aqueous cleavage of the Si-N bond of SiCl(OH)2-NHSiH3 (a cluster model of nitride with leftover Cl) by HF with H3PO4, 3 further explicit waters, etchant at 1 mol/L, its parts already together, associative path
functional: ωB97M-V/SMD//B3LYP-D4
remark: this method missed its lab check
electronic energy of the third intermediate relative to the separated reactants (adduct): -95.2 kJ/mol
electronic energy of the fourth transition state relative to the separated reactants (Si-O breaks): -56.7 kJ/mol
electronic energy of the fourth intermediate relative to the separated reactants (adduct): -93.8 kJ/mol
electronic energy of the fifth transition state relative to the separated reactants (Si-N breaks): -58.2 kJ/mol
electronic energy of the product complex relative to the separated reactants: -108.7 kJ/mol

oxidation of the Si–Si bond in the silicon cluster model SiF$_3$-SiH$_3$ by HO$_2$⁻ in aqueous solution, 3 further explicit waters, etchant at 1 mol/L, multistep oxidation
functional: ωB97M-V/SMD//B3LYP-D4
remark: this method missed its lab check
electronic energy of the third intermediate relative to the separated reactants (adduct): -119.7 kJ/mol
electronic energy of the fourth transition state relative to the separated reactants (Si-O forms, Si-Si breaks, O-O breaks and H transfer): -70.7 kJ/mol

aqueous acid attack by H$_3$O⁺ on cluster-modeled SiO$_2$ (SiF$_3$-OSi(OH)$_3$) with hydrolytic Si-O bond rupture, 2 further explicit waters, etchant at 1 mol/L, associative path
functional: ωB97M-V/SMD//B3LYP-D4
remark: this method missed its lab check; probably too high, as the hydronium must stay beside the bond
electronic energy of the third intermediate relative to the separated reactants (adduct): -13.7 kJ/mol
electronic energy of the fourth transition state relative to the separated reactants (H transfer): -7.3 kJ/mol
electronic energy of the fourth intermediate relative to the separated reactants (adduct): -6.6 kJ/mol
electronic energy of the fifth transition state relative to the separated reactants (Si-O breaks): -2.9 kJ/mol
electronic energy of the product complex relative to the separated reactants: -10.6 kJ/mol

the aqueous cleavage of the Si-N bond of SiF3-NHSiH3 (a cluster model of silicon nitride) by HF2⁻, 2 further explicit waters, etchant at 1 mol/L, associative path
functional: ωB97M-V/SMD//B3LYP-D4
remark: this method missed its lab check
electronic energy of the third intermediate relative to the separated reactants (adduct): -125.6 kJ/mol
electronic energy of the fourth transition state relative to the separated reactants (Si-N breaks): -85.1 kJ/mol
electronic energy of the product complex relative to the separated reactants: -149.8 kJ/mol